Computed values

formula & case & theory & remark & length of the shortest cobalt–cobalt bond [Å] & max. Co-Co bond distance [Å] & distance from surface Co to the bonded C atom of the adsorbate [Å] \\
\hline
adsorbate-free Co(0001) & surface Co atom (bonded to 9 Co, and to C of the adsorbate; level with the adsorbate-free surface's top heavy atom; one of 8 alike) beside the adsorbed product of the step AlMe* → Al* + Me* (earlier: AlMe3 monomer dissociates at its bond to Me, then the fragment gives Me to the face), at a coverage of 1.19/nm² & r2SCAN+rVV10 & the product may have lower forms & 2.42 & 2.51 & 2.18 \\